With DFT (r2SCAN), we obtain for MgS2 (Pnnm) a volume per atom of 19 Å3/atom.
With G0W0+BSE, we obtain for rhombohedral Hf1 Mg1 O3 (#161) a binding energy E_b of the lowest-energy direct exciton of 0.807 eV, a lowest optically allowed excitonic transition energy of 6.620 eV and a n_BSE(589 nm) of 2.012.
With DFT (r2SCAN), we obtain for hexagonal At3 Ca1 Na1 (#194) (under an applied pressure of 3 GPa) a length of lattice vector a of 8.164 Å, a c-axis length of 7.047 Å, a ρ_calc of 5.659 g/cc, a mean distance to the closest neighbouring atom of 3.292 Å, a shortest At–X distance (X in the first shell) of 3.093 Å and a longest At–X distance (X = first-shell neighbor) of 3.093 Å.
Calculations on triclinic Ag1 Br6 Ti1 (#2) with DFT-PBEsol yield a lowest zone-centre optic mode frequency (negative when imaginary) of 46.58 cm-1.